{"formula": "BaCaSn2Te4", "sg": "P2/m", "xc": "DFT (r2SCAN)", "volumetric mass density [g/cm³]": 5.378, "average distance from each atom to its closest neighbor [Å]": 3.234, "lattice parameter a [Å]": 8.055, "lattice parameter b [Å]": 4.639, "c-axis length [Å]": 8.094, "angle between the a and c axes of the conventional cell [deg]": 109.2}
{"formula": "LiCu2VSe2S2", "sg": "P2", "xc": "hybrid DFT (HSE06)", "volumetric mass density [g/cm³]": 3.625, "average distance from each atom to its closest neighbor [Å]": 2.266, "lattice parameter a [Å]": 5.524, "lattice parameter b [Å]": 5.526, "c-axis length [Å]": 6.116, "angle between the a and c axes of the conventional cell [deg]": 92.78}
{"formula": "Hf2AuCu", "sg": "P4/mmm", "xc": "DFT (r2SCAN)", "volumetric mass density [g/cm³]": 14.23, "average distance from each atom to its closest neighbor [Å]": 2.830, "lattice parameter a [Å]": 3.264, "c-axis length [Å]": 6.764, "⟨d_NN⟩ (Au site, 14-fold coordination) [Å]": 3.088}
{"formula": "InS", "sg": "R-3m", "experiment": "InS (orthorhombic, Pnnm): density 5.2 g/cm³ (298 K)", "xc": "r²SCAN+D3(BJ)", "volumetric mass density [g/cm³]": 4.604, "average distance from each atom to its closest neighbor [Å]": 2.522, "lattice parameter a [Å]": 3.876, "c-axis length [Å]": 24.44, "closest interatomic contact involving indium [Å]": 2.522}
{"formula": "NaHSe", "sg": "R3m", "xc": "DFT (PBEsol)", "volumetric mass density [g/cm³]": 3.023, "average distance from each atom to its closest neighbor [Å]": 1.886, "lattice parameter a [Å]": 4.622, "c-axis length [Å]": 9.170, "⟨d_NN⟩ (Na site, 3-fold coordination) [Å]": 2.671}
{"formula": "PbSi4C5", "sg": "I-4m2", "xc": "DFT (r2SCAN)", "volumetric mass density [g/cm³]": 5.405, "average distance from each atom to its closest neighbor [Å]": 1.933, "lattice parameter a [Å]": 3.191, "c-axis length [Å]": 22.90, "⟨d_NN⟩ (Pb site, 4-fold coordination) [Å]": 2.211}
{"formula": "Sr3CaO4", "sg": "Pm-3m", "case": "-1% uniaxial strain along [001]", "xc": "hybrid DFT (HSE06)", "volumetric mass density [g/cm³]": 4.656, "average distance from each atom to its closest neighbor [Å]": 2.518, "d_min(Ca–first shell) [Å]": 2.518, "maximum distance from Ca to its first-shell neighbors [Å]": 2.549, "mean transverse strain ε_trans [%]": 0.217}
{"formula": "TaRu2", "sg": "Cmmm", "xc": "DFT (r2SCAN)", "volumetric mass density [g/cm³]": 14.18, "average distance from each atom to its closest neighbor [Å]": 2.687, "lattice parameter a [Å]": 3.913, "lattice parameter b [Å]": 12.12, "c-axis length [Å]": 3.783, "⟨d_NN⟩ (Ru site, 12-fold coordination) [Å]": 2.757}